Computed values

- SiO2 glass with six Si atoms per OH group (represented by Si36O75H6), reaction Si-OH + CH3OH → Si-OCH3 + H2O of one molecule with one Si-OH bond, at one 1.61 Å bond picked as typical, with the attacked Si bonded to 4 O, and the leaving O to 1 H and 1 Si at an angle of 122° to the bond: PBE0-D3(BJ) on r2SCAN+rVV10 geometries (remark: the glass is a bond-switching model) theoretical E_LUMO − E_HOMO at Γ for the starting cell without the molecule 8.08 eV, theoretical Eg(Γ) of the cell in the reactant complex 7.01 eV, theoretical Γ-point band gap of the product supercell 7.49 eV
- amorphous Ta3N5, reaction Ta-N + CH3OH → Ta-OCH3 + H-N of one molecule with one Ta-N bond, at one 2.11 Å bond picked for a low transition state, with the attacked Ta bonded to 6 N, and the leaving N to 4 Ta at angles of 95°, 119° and 148° to the bond: PBE0-D3(BJ) on r2SCAN+rVV10 geometries (remark: a learned potential made the glass) theoretical E_LUMO − E_HOMO at Γ for the starting cell without the molecule 3.08 eV, theoretical Eg(Γ) of the cell in the reactant complex 2.68 eV
- non-crystalline Y2O3, reaction Y-O + HCl → Y-Cl + H-O of one molecule with one Y-O bond, at one 2.27 Å bond picked for a low product, with the attacked Y bonded to 7 O, and the leaving O to 4 Y at angles of 93°, 123° and 133° to the bond: r2SCAN+rVV10 (remark: a learned potential made the glass) theoretical E_LUMO − E_HOMO at Γ for the starting cell without the molecule 4.28 eV
- non-crystalline SrTiO3, reaction Ti-O + HF → Ti-F + H-O of one molecule with one Ti-O bond, at one 1.78 Å bond picked as typical, with the attacked Ti bonded to 4 O, and the leaving O to 1 Ti and 3 Sr at angles of 99°, 108° and 133° to the bond: PBE0-D3(BJ) on r2SCAN+rVV10 geometries (remark: a learned potential made the glass; the molecule splits at another bond first; the attacked bond doesn't fully break) theoretical Γ-point band gap of the product supercell 5.36 eV
- silicon-rich amorphous SiN:H containing 13 at.% hydrogen (modeled as Si52N56H16), reaction Si-H + H2 → Si-H + H2 of one molecule with one Si-H bond, at one 1.48 Å bond picked for a low product, with the attacked Si bonded to 2 H and 2 N, and the leaving H to 1 Si: PBE0-D3(BJ) on r2SCAN+rVV10 geometries (remark: the glass is a bond-switching model) theoretical E_LUMO − E_HOMO at Γ for the starting cell without the molecule 3.99 eV, theoretical Eg(Γ) of the cell in the reactant complex 3.97 eV, theoretical zone-center band gap of the transition-state supercell 3.93 eV, theoretical Γ-point band gap of the product supercell 3.99 eV
- standard-density a-SiO2 network prepared by the bond-switch technique, reaction Si-O + HBr → Si-Br + H-O of one molecule with one Si-O bond, at one 1.61 Å bond picked as typical, with the attacked Si bonded to 4 O, and the leaving O to 2 Si at an angle of 146° to the bond: PBE0-D3(BJ) on r2SCAN+rVV10 geometries (remark: the glass is a bond-switching model; the attacked bond doesn't fully break) theoretical zone-center band gap of the transition-state supercell 6.40 eV, theoretical Γ-point band gap of the product supercell 6.82 eV
- non-crystalline Al3O3N, reaction Al-N + NH3 → Al-NH2 + H-N of one molecule with one Al-N bond, at one 1.91 Å bond picked as typical, with the attacked Al bonded to 1 O and 3 N, and the leaving N to 4 Al at angles of 87°, 113° and 114° to the bond: PBE0-D3(BJ) on r2SCAN+rVV10 geometries (remark: a learned potential made the glass; the attacked bond doesn't fully break) theoretical zone-center band gap of the transition-state supercell 5.61 eV, theoretical Γ-point band gap of the product supercell 5.51 eV
- non-crystalline La2Hf2O7, reaction La-O + H2O → La-OH + H-O of one molecule with one La-O bond, at one 2.5 Å bond picked for a low product, with the attacked La bonded to 7 O, and the leaving O to 2 Hf and 1 La at angles of 105° and 108° to the bond: PBE0-D3(BJ) on r2SCAN+rVV10 geometries (remark: a learned potential made the glass) theoretical E_LUMO − E_HOMO at Γ for the starting cell without the molecule 5.87 eV, theoretical Eg(Γ) of the cell in the reactant complex 6.04 eV
- non-crystalline HfSiO4, reaction Si-O + CH3OH → Si-OCH3 + H-O of one molecule with one Si-O bond, at one 1.66 Å bond picked as typical, with the attacked Si bonded to 4 O, and the leaving O to 1 Si and 2 Hf at angles of 100° and 101° to the bond: r2SCAN+rVV10 (remark: a learned potential made the glass; the highest of 2 saddles; a higher saddle may lie on the way) theoretical zone-center band gap of the transition-state supercell 4.59 eV
- non-crystalline InGaZnO4, reaction Ga-O + H2O → Ga-OH + H-O of one molecule with one Ga-O bond, at one 2.13 Å bond picked for a low transition state, with the attacked Ga bonded to 5 O, and the leaving O to 2 Zn, 1 In and 1 Ga at angles of 93°, 121° and 129° to the bond: PBE0-D3(BJ) on r2SCAN+rVV10 geometries (remark: a learned potential made the glass) theoretical E_LUMO − E_HOMO at Γ for the starting cell without the molecule 3.42 eV
- non-crystalline silicon oxycarbide containing 9 atom % C but no H (simulation cell Si42C10O64), reaction Si-O + HBr → Si-Br + H-O of one molecule with one Si-O bond, at one 1.67 Å bond picked for a low product, with the attacked Si bonded to 4 O, and the leaving O to 2 Si at an angle of 133° to the bond: PBE0-D3(BJ) on r2SCAN+rVV10 geometries (remark: the glass is a bond-switching model) theoretical E_LUMO − E_HOMO at Γ for the starting cell without the molecule 6.71 eV, theoretical Eg(Γ) of the cell in the reactant complex 6.36 eV, theoretical zone-center band gap of the transition-state supercell 5.72 eV, theoretical Γ-point band gap of the product supercell 6.84 eV
- a-SiO_x with x = 1.75 (simulation cell: Si40O70), reaction Si-Si + HCl → Si-Cl + H-Si of one molecule with one Si-Si bond, at one 2.34 Å bond picked as typical, with the attacked Si bonded to 3 O and 1 Si, and the leaving Si to 3 O and 1 Si at angles of 102°, 115° and 120° to the bond: PBE0-D3(BJ) on r2SCAN+rVV10 geometries (remark: the glass is a bond-switching model) theoretical E_LUMO − E_HOMO at Γ for the starting cell without the molecule 6.54 eV, theoretical Eg(Γ) of the cell in the reactant complex 6.54 eV, theoretical Γ-point band gap of the product supercell 6.71 eV